Calculated properties

hybrid DFT (HSE06) gives monoclinic Y4AlCl5(010) surface (C2/m, No. 12) (t_film = 7.5 Å) (remark: doubtful: it includes the strain energy of another functional's geometry) a surface energy of 0.63 J/m2.